Simulation summary

- a-HfO2 on a-InGaZn4O7, O vacancy (charge 0; 3.1 Å into the amorphous HfO2 from the interface; nearest its centre are Zn at 1.7 Å, Hf at 2.1 Å and Hf at 2.1 Å) in a stack: PBEsol on HSE06 geometries (remark: atoms' shifts narrowly missed their lab check; one small model of the interface; includes a wider rearrangement of the stack) defect-induced initial-state Zn 2p core-level shift for one atom 1.7 Å from the defect center 0.34 eV, initial-state Hf 4f BE shift due to the defect for the atom with the lower of 2 distinct values 2.1 Å from its center -0.30 eV, change in Hf 4f binding energy on introducing the defect (initial-state model, single atom, higher in value of 2 kinds of site 2.1 Å from the defect centre) 0.38 eV, defect-induced initial-state O 1s core-level shift for one atom 2.3 Å from the defect center -0.09 eV, defect-induced initial-state O 1s core-level shift for one atom 2.5 Å from the defect center 0.38 eV, defect-induced initial-state O 1s core-level shift for one atom 2.6 Å from the defect center 0.52 eV
- a-HfO2 on a-In3GaZn2O8, O vacancy (charge +2; 0.5 Å into the amorphous In3GaZn2O8 from the interface; nearest its centre are Zn at 2.1 Å, Hf at 2.2 Å and Ga at 2.4 Å) in a stack: PBEsol on HSE06 geometries (remark: atoms' shifts narrowly missed their lab check; one small model of the interface; includes a wider rearrangement of the stack) defect-induced initial-state Zn 2p core-level shift for one atom 3.7 Å from the defect center 0.15 eV, defect-induced initial-state O 1s core-level shift for one atom 3.7 Å from the defect center 0.19 eV, defect-induced initial-state Hf 4f core-level shift for one atom 3.9 Å from the defect center 0.26 eV, defect-induced initial-state Zn 2p core-level shift for one atom 4.0 Å from the defect center 0.03 eV
- a-Al2O3 on a-InGa3Zn2O8, interstitial O (charge -2; 6.5 Å into the amorphous InGa3Zn2O8 from the interface; nearest its centre are O at 0.0 Å, Ga at 1.9 Å and Zn at 2.0 Å) in a stack: PBEsol on HSE06 geometries (remark: atoms' shifts narrowly missed their lab check; one small model of the interface; includes a wider rearrangement of the stack; atoms move off their sites) defect-induced initial-state Zn 2p core-level shift for one atom 3.3 Å from the defect center -0.38 eV, defect-induced initial-state Ga 2p core-level shift for one atom 3.3 Å from the defect center -0.46 eV, initial-state O 1s BE shift due to the defect for the atom with the lower of 2 distinct values 3.4 Å from its center -0.53 eV, change in O 1s binding energy on introducing the defect (initial-state model, single atom, higher in value of 2 kinds of site 3.4 Å from the defect centre) -0.36 eV